DFT results

crystal  space group  case  functional  strain energy [meV atom⁻¹]  half-trace of the in-plane stress tensor (compression negative) [GPa]
Al3YLa2O9  P4/mmm, No. 123  +1.5% biaxial strain in the (001) plane, other dimensions held  PBE  6.670  6.363
ordered Sn0.25Ge0.125Si0.625  R3m, No. 160  +1% biaxial strain in the (100) plane  PBE  2.196  1.418